Computed values

## CaHAt (P4/nmm)
r2SCAN shifted to the HSE06 gap + spin-orbit coupling results
refractive index at long wavelengths: 2.24
electronic permittivity: 5.03
refractive index at 589 nm: 2.38
birefringence at long wavelengths: 0.012
birefringence at 589 nm: 0.006
Abbe number: 12